First-principles data

| compound | system | method | remark | largest change in Hf-N bond length on adsorption [Å] |
|---|---|---|---|---|
| HfCp(NMe2)3 adsorbed on bare θ-TaN(0001), ending in Ta | molecular adsorption, coverage 1.12 nm⁻² | r2SCAN+rVV10 | partly dissociated, with a bond stretched by over 18%; the surface is metastable, as it has a lower form | 0.071 |